Computed values

Calculations on Si2GeO6 (space group C2) (+0.8% biaxial strain in the (001) plane) with vdW-DF-C09 yield a mean electron effective mass of 0.60 electron masses.
With DFT-PBEsol, we obtain for an atomically thin sheet of MoS4V a density of states within about 0.2 eV of the Fermi level of 0.525 states/eV per atom.
Calculations on Hf3N8Si3 (space group P-6, no. 174) with HSE06@PBE yield a computed band gap of 3.6 eV.
With SevenNet-0 (machine-learned potential), we obtain for Mn2PdPt (space group C2/m, no. 12) (remark: not the ground state) a formation energy of 0.0 eV per atom.
With DFT-PBE, we obtain for CdHgS3Zn (space group P3m1, no. 156) (remark: without LO-TO splitting) a highest zone-center phonon frequency of 306 cm⁻¹.
With DFT-r2SCAN, we obtain for hcp Tl a density of states within about 0.2 eV of the Fermi level of 0.426 states/eV per atom, a mean Fermi velocity of 11.23 10⁵ m/s, a shear modulus (Hill average) of 4.80 GPa, a Young's modulus (Hill average) of 13.72 GPa, an elastic constant C11 of 33.81 GPa and an elastic constant C12 of 30.38 GPa. When Tl (P63/mmc) is measured, the shear modulus is 2.67 GPa, the Young's modulus is 7.94 GPa (polycrystal, 298 K), the C11 is 40.8 GPa (single crystal, 300 K) and the C12 is 36.6 GPa (hexagonal, single crystal, 298 K).
Calculations on CdSSeSn (space group P4/mmm, no. 123) (under 4 GPa) with DFT-PBEsol yield a volume of 22 Å³ per atom.
Calculations on Cs2F6FeTl (space group Fm-3m, no. 225) (+2.25% shear, axes [110] and [001]) with DFT (LDA) yield a net magnetic moment of 0.5 μB per atom.